Simulation summary

MS-PBEl gives Si2TaZr (No. 11) a volume per atom of 16 A^3/atom.
CHGNet 0.3.0+D3(BJ) (machine-learned potential) predicts that As5In6N (No. 157) ((10-10) biaxial strain, ε = +1%) has a volume per atom of 26 A^3/atom.